formula, system, method, remark, quadrupole coupling C_Q of ¹⁷O [MHz]
amorphous In-Zn-O with In:Zn = 5:1, "O atom (bonded to 3 In and 1 Zn at 2.00 to 2.42 Å), pristine, quenched model 7", r²SCAN with semicore states, such values missed their lab check; a learned potential made the glass, -3.47